Calculations on the barium lead selenide BaPb3Se4 (space group Cmmm) (same cell size and shape as SrPb3Se4) with HSE yield a calculated smallest direct gap of 1.174 eV.
Calculations on the rubidium potassium mercury oxide RbKHgO2 (space group I4mm) with revTPSS yield a calculated smallest direct gap of 2.347 eV.
Calculations on the copper tin telluride Cu2SnTe3 (space group Imm2) (biaxial ε_∥ = -0.8%, (001) plane) with HSE (remark: doubtful) yield a calculated smallest direct gap of 0.310 eV.
Calculations on NaHClBr (space group Cm) (biaxial ε_∥ = +0.75%, (100) plane) with AM05 yield a calculated smallest direct gap of 4.749 eV.
Calculations on the barium lead telluride BaPb3Te4 (space group Cmmm) with r²SCAN yield a calculated smallest direct gap of 1.396 eV.
Calculations on SnPtS3Se (space group Cm) (+3% uniaxial strain along [001], other dimensions held) with HSE06+D3(BJ) yield a calculated smallest direct gap of 1.776 eV, an energy relative to the unstrained cell of 9.582 meV/atom and a uniaxial stress, positive in tension of 4.840 GPa.
Calculations on In2CdSiO6 (space group R-3) with mBJ yield a calculated smallest direct gap of 3.317 eV.
With HSE, we obtain for Ga2CdTe2Se2 (space group C2) a calculated smallest direct gap of 1.904 eV.
With HSE, we obtain for SnPbGe4S2Te4 (space group Cm) (+3% biaxial strain in the (001) plane) a calculated smallest direct gap of 0.914 eV, an energy relative to the unstrained cell of 7.501 meV/atom and a mean in-plane stress, positive in tension of 1.401 GPa.
With HSE06+D3(BJ), we obtain for Ag2HOCl (space group P4mm) a calculated smallest direct gap of 3.312 eV.
Calculations on delafossite CuAlO2 (space group R-3m) (-1% uniaxial strain along [0001]) with HSE yield a calculated smallest direct gap of 4.015 eV.
With DSH, we obtain for the rubidium lithium thorium oxide Rb2Li2ThO4 (space group C2/m) a calculated smallest direct gap of 7.022 eV.
Calculations on CsRbH2I4 (space group I422) with SOGGA11-X yield a calculated smallest direct gap of 5.995 eV.
Calculations on AuLaOSe (space group P4/nmm) with DD-RSH-CAM yield a calculated smallest direct gap of 1.607 eV.
Calculations on AlBAs2 (space group R3m) with HSE yield a calculated smallest direct gap of 1.413 eV.
With DD-r2SCANH, we obtain for InLi2RbBr5Cl (space group P1) (at a pressure of 1 GPa) a calculated smallest direct gap of 5.949 eV.